DFT results

Sc₃Mg₃Pd₂ (P-62m); DFT-r2SCAN; net moment: 0.0 μB per atom
PaOs (Cmcm); DFT-r2SCAN; bulk modulus: 180 GPa
NbSn (P2₁3), (110) surface plane; DFT-r2SCAN; work function: 4.2 eV
CdGe₁₅Si₁₆S₄₈ (P1); r2SCAN+D4; volume: 23 Å³ per atom
Ti₆ZnGa (Pmm2); DFT-r2SCAN; volume: 17 Å³ per atom
Hf₂Nb₂C₃ (C2/m), (101) surface plane; DFT-r2SCAN; work function: 3.8 eV
perovskite-type LuRh₃B; r2SCAN+rVV10; density: 11.67 g/cm³; energy above competing phases: -50 meV/atom; cohesive energy: 6.52 eV/atom; states at Fermi level: 0.63 per eV per atom
Sc₅SbSe₄ (Immm); r2SCAN+rVV10; net moment: 0.0 μB per atom